First-principles data

[HSE06 on r2SCAN geometries] zinc monoxide (ZnO) (space group P6_3mc, no. 186), Be_Zn at the inversion domain boundary with the IDB* structure on the (10-10) plane, charge state 0 (remark: not checked against measurements): segregation energy at the site closest to the fault plane (negative = bound) = -0.061 eV, E_seg at the most stable site near the fault, negative for binding = -0.093 eV
[harmonic transition-state theory on RPBE//rev-vdW-DF2] reaction AlH3(N(CH3)3)* → AlH2(N(CH3)3)* + H* on Al-terminated RuAl(100) precovered with 22.3 Ru per nm², 1.07 nm² surface supercell (remark: the layer is metastable; may be too fast, as any rise to the separated fragments isn't counted): log10 of the reaction probability per incident gas molecule at 300 °C = 0.0
[r2SCAN molecular dynamics] bare W(100) surface, one impact of a neutral 8 eV He atom, normal incidence, impact parameters 1.08 Å to top-layer W and 1.44 Å to W at depth 1.5 Å, slab at 0 K, depth measured from the topmost host atom, positive inward (remark: one trajectory, not a mean): E_kin of the projectile at 23.5 fs = 4.14 eV, E_kin of the projectile at 34.1 fs = 3.65 eV, E_kin of the projectile at 38.4 fs = 6.24 eV, E_kin of the projectile at 42 fs = 7.01 eV, E_kin of the projectile at 49 fs = 7.29 eV
[rev-vdW-DF2] reaction Ru(Cp)* → Ru* + (Cp)* on Ru(10-15) (remark: this method missed its lab check): Ea from the adsorbed reactant = 1.04 eV
[RPBE//r2SCAN+rVV10] Mo(110) with 3.6 F per nm² on its terrace, etch step *MoF4 + *F → MoF5(g) (the Mo is an adatom, and takes F from the terrace), 1.12 nm² cell (remark: not checked against measurements; a higher saddle may lie on the way; the open-shell product is less sure): overall activation energy with desorption included, taken as the largest climb from any state to a later one = 3.30 eV
[transition-state theory with Eckart tunneling on ωB97M-V//ωB97X-D3(BJ)] gas-phase insertion NbH3Cp2 + SiH2 → NbH2(SiH3)Cp2 (remark: this method missed its lab check on rates; in ωB97M-V at 300 °C it's limited by collisions, so only an upper bound; overstated, as the saddle lies below the reactants; may be far slower at low pressure): log10 of the per-collision reaction probability at 100 °C in the high-pressure limit = 0.0, log10 of the per-collision reaction probability at 200 °C in the high-pressure limit = 0.0, log10 of the per-collision reaction probability at 300 °C in the high-pressure limit = 0.0, log10 of the per-collision reaction probability at 400 °C in the high-pressure limit = 0.0
[ωB97M-V without VV10//ωB97X-D3(BJ)] gaseous SnH2(NMe2)2, name: bis(dimethylamido)dihydridotin (remark: not checked against measurements): mean static electronic polarisability = 16.5 Å3
[scalar-relativistic CCSD(T)] an isolated pair of neutral V and Nb atoms, lowest electronic state found, spin-unrestricted (remark: less sure, as one determinant describes the pair poorly; unlike r2SCAN's): net number of unpaired electrons at 1.8 Å = 2